DFT results

Task: estimate the r2SCAN+rVV10 result for the band of the antisymmetric Ge-H stretch of GeH3 bonded to Ge (2 modes per cell) at the reacting site after the step Ge2H6(g) → Ge2H5* + H* (at two bonded surface atoms (bare Si and bare Si)) on otherwise H-covered Si(110) (1.3 nm² cell) (remark: the product may have lower forms).
Answer: mean bond length ⟨r⟩ of the stretching bonds 1.529 Å and Cartesian harmonic force constant k coupling the two atoms along their bond 15.8 eV/Å²

Task: estimate the r2SCAN+rVV10 result for the reaction O-SiHCl2* + H2O2 → O-SiHCl(OOH)* + HCl (co-reactant's ligand exchange; following O-H* + SiHCl3 → O-SiHCl2* + HCl; the grafted Si is bonded to one O of the surface) on α-cristobalite SiO2(101) surface with 4.9 single silanol groups/nm² (slab area 1.63 nm² per cell) (remark: this method missed its lab check on barriers; a higher saddle may lie on the way).
Answer: ΔE‡ relative to the adsorbed reactants 0.52 eV, energy of the transition state with respect to the infinitely separated reactants -0.15 eV and ΔE‡_rev (adsorbed products → TS) 0.41 eV

Q: What does PBEsol on r2SCAN+rVV10 geometries give for (Nd, Al) co-substituted perovskite CaTiO3 (4 Nd on Ca sites and 4 Al on Ti sites per 8 formula units) (single quasirandom supercell with P1 symmetry at zero stress, pseudocubic axes a, b, c from shortest to longest) (remark: not checked against measurements)?
A: The average Born effective charge of O along the a axis is -2.64 e, the mean O BEC along b is -2.66 e and the average c-axis Born charge of oxygen is -2.69 e.

Task: estimate the r2SCAN with HSE06 band edges result for Pd at the Zn position in zinc-blende ZnS in No. 216 (at the chemical-potential limit giving the lowest formation energy, Δμ(Pd) = -0.14 eV, Δμ(Zn) = -1.17 eV (elemental references)) (remark: not checked against measurements).
Answer: energy of formation for net charge +1 with the electron chemical potential at the VBM 1.03 eV, energy of formation for net charge 0 with the electron chemical potential at the VBM 1.75 eV, energy of formation for net charge -1 with the electron chemical potential at the VBM 3.56 eV, energy of formation for net charge -2 with the electron chemical potential at the VBM 6.54 eV and defect formation energy with EF halfway between the VBM and CBM 1.75 eV

Task: estimate the ωB97X-V result for the gas-phase WHBr4···BH3 adduct formed prior to ligand exchange to WH2Br3 and BH2Br (total electron spin 1/2).
Answer: r_B–Br (bond formed during the reaction) 3.32 Å and Mayer bond order of the new B–Br bond made by the reaction 0.00

Q: What does r2SCAN on r2SCAN+rVV10 geometries give for a surface Ge atom (bonded to 2 Ge, and to C of the adsorbate; 0.6 Å below the adsorbate-free surface's top heavy atom) beside reacted CH2 (inserted into a surface Ge-Ge bond) on bare Ge(100), with buckled dimers (p(2×2)) (coverage 0.78 per nm²) (remark: other products may be lower)?
A: The ground-state partial charge on Ge from Bader analysis is 0.46 e.

Task: estimate the ωB97X-D3(BJ) result for the initial complex formed between MoO2(OH)Cl and H2O in the gas phase before protolytic cleavage to MoO2(OH)2 and HCl (singlet spin state).
Answer: d(Mo–Cl) for the bond broken by the reaction 2.30 Å, Mayer bond order of the reaction's scissile Mo–Cl bond 0.90, d(H–O) for the bond broken by the reaction 0.97 Å, Mayer bond order of the reaction's scissile H–O bond 0.96, r_Mo–O (bond formed during the reaction) 2.43 Å and Mayer bond order of the new Mo–O bond made by the reaction 0.26

Q: What does r2SCAN+rVV10 give for Mo(CO)6 adsorbed on fluorinated bixbyite Y2O3(111), with 3.1 bridging F per nm² (coverage 0.52 per nm², intact) (remark: a bond of the surface opens)?
A: The shortest C-Y bond length between adsorbate and surface is 3.02 Å, the shortest O-Y bond length between adsorbate and surface is 2.33 Å, the shortest C-O bond length between adsorbate and surface is 1.26 Å, the largest change in carbon-oxygen bond length on adsorption is 0.216 Å and the largest change in molybdenum-carbon bond length on adsorption is 0.202 Å.